We ran DFT-r2SCAN on InRhRuTi in F-43m, no. 216 and found that its theoretical Eg is 0.00 eV.